{"formula": "reaction IrO(EtCp)* → Ir(EtCp)* + O* on Ir(111)", "xc": "harmonic transition-state theory on r²SCAN+rVV10//rev-vdW-DF2", "remark": "the same calculation in rev-vdW-DF2 missed its lab check on barriers; an adsorbate's ring lies on the surface, and has nearly left its metal", "log10 of the forward rate constant in s⁻¹ at 200 °C": 8.5, "log10 of the forward rate constant in s⁻¹ at 300 °C": 9.5, "log10 of the forward rate constant in s⁻¹ at 400 °C": 10.2}